Computed values

SG4 predicts that NaCa4B3N6 (space group Im-3m) has a lowest ω$_{opt}$(Γ) (< 0 if imaginary) of 112.6 1/cm, an average high-frequency dielectric constant of 4.385, a n$_{avg}$ (long-wavelength limit, mean over directions) of 2.094 and a n$_{e}$ − n$_{o}$ of 0.000.
DFT-PBEsol predicts that tetragonal Sr$_{3}$CaF$_{8}$ (space group #139) has a lowest ω$_{opt}$(Γ) (< 0 if imaginary) of 118.8 1/cm.
PET-OMat-S (machine-learned potential) gives CoAl (space group Pmmn) a lowest ω$_{opt}$(Γ) (< 0 if imaginary) of 145.1 1/cm.
DFT (LDA) predicts that MgHgSe2 (space group I-42d) (+2% uniaxial strain along [001], other dimensions held) has a lowest ω$_{opt}$(Γ) (< 0 if imaginary) of 26.13 1/cm.